1. KInSe (Cmcm): HSE06 ΔEf -0.90 eV atom⁻¹
2. GaSiIO6 (P312): evGW0@r²SCAN calculated energy gap 2.62 eV